3R-molybdenum(IV) sulfide (No. 160), sheet, 2 layers | PET-OMat-S+D3(BJ) (machine-learned potential) | cleavage energy E_cl: 0.50 J m⁻²
β-gallium monosulfide (No. 194), sheet, 1 layer | MACE-MPA-0+D3(BJ) (machine-learned potential) | cleavage energy E_cl: 0.32 J m⁻²
SnSb2Se2Te2 (R3m), sheet, 1 layer | PET-OMat-S+D3(BJ) (machine-learned potential) | cleavage energy E_cl: 0.47 J m⁻²
Ga1 In5 S2 Se4 (No. 8), sheet, 1 layer | rev-vdW-DF2 | cleavage energy E_cl: 0.25 J m⁻²
Br8 Ta3 (No. 164), sheet, 2 layers | PBE+D3(BJ) | cleavage energy E_cl: 0.35 J m⁻²
TlGa3Ge4Te4 (Cm), sheet, 2 layers | PET-OMat-S+D3(BJ) (machine-learned potential) | cleavage energy E_cl: 0.33 J m⁻²
Cd1 Cl4 Mn1 (No. 10), sheet, 1 layer | rev-vdW-DF2 | cleavage energy E_cl: 0.20 J m⁻²
lanthanum(III) iodide (No. 148), sheet, 1 layer | vdW-DF-cx | cleavage energy E_cl: 0.21 J m⁻²
Sn2S2SeTe (Cm), sheet, 1 layer | rVV10 | cleavage energy E_cl: 0.37 J m⁻²
HfSn2Se6 (C2/m), sheet, 1 layer | PET-OMat-S+D3(BJ) (machine-learned potential) | cleavage energy E_cl: 0.36 J m⁻²
Ge2 S1 Se1 (No. 11), sheet, 4 layers | LDA | cleavage energy E_cl: 0.45 J m⁻²
As4 S3 Se3 (No. 8), sheet, 2 layers | PBE+D3(BJ) | cleavage energy E_cl: 0.47 J m⁻²